Computed values

r2SCAN meta-GGA predicts that CrRh₄CuIn₂ [P4/mmm] has a minimum Cr–Rh interatomic distance of 2.68 Å, a minimum Rh–In interatomic distance of 2.68 Å and a minimum Rh–Cu interatomic distance of 2.69 Å.